## Sn2VO3(BO3) (P-1, triclinic)
r2SCAN+rVV10 results
formation energy from the elements: -2.18 eV atom⁻¹

## Cu5InO4 (P2_1/c, monoclinic)
r²SCAN results
ρ: 6.56 g cm⁻³
decomposition energy ΔE_d (compound minus competing phases): 68 meV per atom
cohesion energy: 4.10 eV atom⁻¹
electronic DOS g(E_F): 0.02 per eV per atom

## LuCuO3 (P2_12_12, orthorhombic)
r2SCAN+U results
volume per atom: 11.8 Å³ per atom

## MnZnGe (P4/nmm, tetragonal)
r²SCAN results
formation energy from the elements: -0.07 eV atom⁻¹